## Sr4PbSe5 (space group I4/m), (100) surface, 14.7 Å film
SevenNet-l3i5 (machine-learned potential) results
specific surface energy: 0.43 J/m²

## monoclinic lanthanum copper fluoride LaCu2F6 (space group C2/m), (110) surface plane, 14.7 Å thin film
WC results
remark: doubtful: it includes the strain energy of another functional's geometry
specific surface energy: 0.33 J/m²